Calculated properties

At the transition-state theory on PBEsol level, the isolated Cu adatom on Rh(111) at an A step (square microfacet) (remark: the same calculation in r2SCAN+rVV10 missed its lab check on barriers; the prefactor is assumed, and may be tenfold off) shows a step-down rate per path via exchange with a step-edge atom at 25 °C of 0.0036 s⁻¹, a step-down rate per path via exchange with a step-edge atom at 100 °C of 3.3 s⁻¹, a step-down rate per path via exchange with a step-edge atom at 250 °C of 7900 s⁻¹ and a step-down rate per path via exchange with a step-edge atom at 400 °C of 590000 s⁻¹.

At the transition-state theory on PBEsol level, a single Cu adatom at a B step (with a triangular microfacet) of Ru(0001) (remark: the same calculation in r2SCAN+rVV10 missed its lab check on barriers; the prefactor is assumed, and may be tenfold off) shows a step-down rate per path via exchange with a step-edge atom at 25 °C of 1.3e-08 s⁻¹, a step-down rate per path via exchange with a step-edge atom at 100 °C of 0.00014 s⁻¹, a step-down rate per path via exchange with a step-edge atom at 250 °C of 6.2 s⁻¹ and a step-down rate per path via exchange with a step-edge atom at 400 °C of 2300 s⁻¹.